First-principles data

CH3OH(a) → CH3(a) + OH(a) on Ru(0001) precovered with 9.8 × 10¹⁴ CO/cm², 1.02 nm² of surface per periodic cell; harmonic transition-state theory on optB88-vdW//rev-vdW-DF2 (remark: the same calculation in rev-vdW-DF2 missed its lab check on clean surfaces' barriers; the barrier may be too high, as the path starts above the reactants' lowest state); base-10 logarithm of the forward reaction rate constant in s⁻¹ at 200 °C -6.3; base-10 logarithm of the forward reaction rate constant in s⁻¹ at 300 °C -2.7; base-10 logarithm of the forward reaction rate constant in s⁻¹ at 400 °C -0.1; log10 of the backward rate constant in site⁻¹ s⁻¹ at 300 °C and unit coverages -5.7; log10 of the unblocked reaction probability per gas-surface encounter at 300 °C (no blocking by the layer) -10.8
HCO(ads) → CO(ads) + H(ads) on Ti5Si3(0001) with mixed Si/Ti termination; harmonic transition-state theory on optB88-vdW//rev-vdW-DF2 (remark: the same calculation in rev-vdW-DF2 missed its lab check on barriers; the program warned about an electronic state); base-10 logarithm of the forward reaction rate constant in s⁻¹ at 200 °C 2.6; base-10 logarithm of the forward reaction rate constant in s⁻¹ at 300 °C 4.5; base-10 logarithm of the forward reaction rate constant in s⁻¹ at 400 °C 5.9; log10 of the backward rate constant in site⁻¹ s⁻¹ at 300 °C and unit coverages -1.1
the reaction Ti(CH3)2Cp2* → Ti(CH2)(CH3)Cp2* + H* on Si-terminated C54-TiSi2(111) precovered with 2.8 (Cp) per nm², 1.82 nm² cell; harmonic transition-state theory on rev-vdW-DF2 (remark: this method missed its lab check on clean surfaces' barriers; the layer rearranges into a higher form than its reference, and a lower one may exist; may be too fast, as any rise to the separated fragments isn't counted); base-10 logarithm of the forward reaction rate constant in s⁻¹ at 200 °C 1.3; base-10 logarithm of the forward reaction rate constant in s⁻¹ at 300 °C 3.0; base-10 logarithm of the forward reaction rate constant in s⁻¹ at 400 °C 4.3
reaction cyclo[C(CH3)(CHC(CH3)(O))OSi]* → SiC(CH3)(CHC(CH3)(O))(O)* on Rh(100); harmonic transition-state theory on RPBE//rev-vdW-DF2 (remark: further bonds break past the saddle); base-10 logarithm of the forward reaction rate constant in s⁻¹ at 200 °C -11.1; base-10 logarithm of the forward reaction rate constant in s⁻¹ at 300 °C -7.0; base-10 logarithm of the forward reaction rate constant in s⁻¹ at 400 °C -4.1; log10 kb(300 °C) in s⁻¹, backward reaction 8.5